Calculated properties

GaO6TeY (space group P312); a calculation of effective masses (r2SCAN on HSE06's structure, without spin-orbit coupling); hole mass in the lightest direction 4.05 mₑ; hole mass in the heaviest direction 8.77 mₑ; holes' distance to the next band at their edge 0.30 eV; electrons' least distance to the next band, among the states near their edge 2.90 eV; holes' least distance to the next band, among the states near their edge 0.00 eV
HPd4Rh2 (space group P-3m1); r2SCAN; formation energy 0.04 eV per atom